Simulation summary

The point defect F_C (site 3 of 4) in Zr2Ta5C7 (C2/m, monoclinic) (substituted fraction x = 1/21) was studied in DFT-PBE, where its near-Fermi-level density of states (DOS, window half-width ≈ 0.4 eV) equals 0.275 states/eV per atom.